First-principles data

Q: What does DFT-HSE06 give for the (100) surface of AlPd2ScSr (space group #119) (slab thickness = 4.3 Å)?
A: The work function is 2.92 eV.

Q: What does WC give for a neutral beryllium-on-tungsten antisite defect in C14 Be2W (space group #194) (36 atoms/cell)?
A: The density of states within about 0.4 eV of the Fermi level is 0.273 states/eV per atom.

Task: estimate the MACE-MPA-0 (machine-learned potential) result for the (0001) surface of Mo2Ti3 (space group #166) (slab thickness = 9.1 Å).
Answer: surface energy 2.08 J/m2

Task: estimate the PBEsol+D3(BJ) result for the (101) surface of K2SCl4Br2 (space group I4/m) (11.3 Å film).
Answer: ionization energy 6.28 eV

Q: What does DFT-HSE06 give for the (001) surface of Zr2BN (space group Cmcm) (4.8 Å film)?
A: The density of states within about 0.2 eV of the Fermi level is 0.420 states/eV per atom.

Task: estimate the DFT-PBEsol result for the (010) surface of La3Pt3P2 (space group Cmcm) (11.0 Å film).
Answer: density of states within about 0.2 eV of the Fermi level 0.525 states/eV per atom

Q: What does DFT-PBEsol give for CaMgTe2O8 (space group P-3m1) (remark: doubtful)?
A: The hole mass (harmonic mean over directions) is 5.857 m_e.

Q: What does PET-MAD-S 1.6 (machine-learned potential) give for Ba3Ca4Sn4Sr (space group #6)?
A: The shear modulus (Hill average) is 17.63 GPa, the Young's modulus (Hill average) is 44.25 GPa, the highest zone-centre vibration of the computed cell is 177.3 cm⁻¹, the energy of mixing from BaCaSn and SrCaSn in the Pnma structure is 2.292 meV/atom, the Poisson's ratio (Hill average) is 0.255 and the longitudinal speed of sound in a polycrystal is 3.567 km/s.

Task: estimate the DFT-HSE06 result for the (001) surface of Sc2Te3 (space group Fddd) (18.2 Å film).
Answer: calculated smallest direct gap 1.038 eV

Q: What does WC give for iron replacing molybdenum in β-Mn-type Al2CMo3 (1 out of 12) (remark: doubtful: it includes the strain energy of another functional's geometry)?
A: The substitution energy is 0.32 eV.

Q: What does DFT-HSE06 give for a neutral Bi vacancy in LiBaBi (space group P4/nmm) (24-atom cell)?
A: The calculated gap between filled and empty levels is 0.000 eV.

Q: What does DFT (LDA) give for zinc replacing gallium in GaIrSc (space group #62) (1 out of 8) (remark: doubtful: it includes the strain energy of another functional's geometry)?
A: The substitution energy is 0.72 eV.

Q: What does DFT-PBEsol give for a neutral gallium-on-iron antisite defect in CoFeGa2Hf2Ir2 (space group #115) (32 atoms/cell) (remark: doubtful)?
A: The density of states within about 0.4 eV of the Fermi level is 0.411 states/eV per atom, the spin polarisation near the Fermi level is -1.93 %, the net spin moment of the cell is 3.001 μB and the largest spin moment on one atom is 1.027 μB.

Q: What does r2SCAN+SOC give for the (110) surface of Ag3BaSb2 (space group #12) (slab thickness = 13.2 Å) (remark: doubtful: it includes the strain energy of another functional's geometry)?
A: The surface energy is 0.59 J/m2.

Task: estimate the r2SCAN+SOC result for hafnium replacing tantalum in BTa (space group #63) (1 out of 14).
Answer: density of states within about 0.4 eV of the Fermi level 0.168 states/eV per atom

Task: estimate the DFT-HSE06 result for CrMgO3 (space group #148) (remark: doubtful: it includes the strain energy of another functional's geometry).
Answer: formation energy -2.18 eV/atom

Q: What does DFT-r2SCAN give for ordered Sn1.5Si1.5C (space group #25)?
A: The calculated band gap is 0.00 eV.

Task: estimate the DFT-r2SCAN result for a neutral B-on-P antisite (site 1 of 7) in Ga4Al2BP7 (space group R3m) (56-atom cell, from the pure elements) (remark: doubtful).
Answer: formation energy 2.72 eV

Q: What does r2SCAN+SOC give for the (110) surface of AuPt3Zn4 (space group #123) (slab thickness = 8.1 Å) (remark: doubtful: it includes the strain energy of another functional's geometry)?
A: The surface energy is 1.60 J/m2.

Task: estimate the DFT-r2SCAN result for SnGe3STe2Se (space group P1).
Answer: bulk modulus 32 GPa

Q: What does DFT-r2SCAN give for InMoO4 (space group #65) (remark: doubtful)?
A: The mean electron effective mass is 1.39 m_e.

Task: estimate the DFT-r2SCAN result for the (100) surface of LaPt (space group Cmcm) (7.9 Å film).
Answer: surface energy 1.14 J/m2

Q: What does r2SCAN+rVV10 give for carbon replacing gallium in Ga2S2Te (space group #109) (1 out of 16)?
A: The net spin moment of the cell is 1 μB and the largest spin moment on one atom is 0.277 μB.

Task: estimate the HSEsol result for the (100) surface of Cu5GePt2 (space group #55) (slab thickness = 10.5 Å).
Answer: work function 4.73 eV

Q: What does LDA+U give for the (010) surface of Cl3FK2V (space group #71) (slab thickness = 9.8 Å) (remark: not the ground state)?
A: The net magnetic moment is 0.43 μB/atom.

Q: What does PBEsol+SOC give for tellurium replacing iodine (next to 1 Li and 2 Sc) in I4LiSc (space group #12) (1 out of 24)?
A: The net spin moment of the cell is 0.940 μB, the largest spin moment on one atom is 0.308 μB and the largest orbital moment on one atom, in size is 0.089 μB.

Q: What does DFT-r2SCAN give for the (11-20) surface of GePtZr (space group #186) (slab thickness = 4.3 Å)?
A: The surface energy is 1.70 J/m2.

Task: estimate the DFT-PBEsol result for the (100) surface of CdISbSe2 (space group #12) (slab thickness = 13.5 Å).
Answer: ionization energy 5.18 eV

Q: What does SevenNet-l3i5 (machine-learned potential) give for Sc3CuCd3Si2 (space group P-62m)?
A: The shear modulus (Hill average) is 31.54 GPa, the Young's modulus (Hill average) is 85.03 GPa, the elastic constant C11 is 130.5 GPa, the elastic constant C12 is 71.80 GPa, the elastic constant C13 is 79.11 GPa and the elastic constant C33 is 118.5 GPa.

Task: estimate the optB88-vdW result for a neutral Li interstitial in Pb7SSe4Te2 (space group C2/m) (42-atom cell).
Answer: calculated widest gap near the Fermi level 0.472 eV and calculated gap between filled and empty levels 0.000 eV

Task: estimate the DFT-PBEsol result for the (11-20) surface of Cd2HgMgTe4 (space group #160) (slab thickness = 11.5 Å).
Answer: ionization energy 5.23 eV

Task: estimate the DFT-HSE06 result for antimony replacing tellurium (next to 2 Cd and 2 Mg) in Cd2MgSTe2 (space group #8) (1 out of 12) (remark: doubtful: it includes the strain energy of another functional's geometry).
Answer: substitution energy 2.44 eV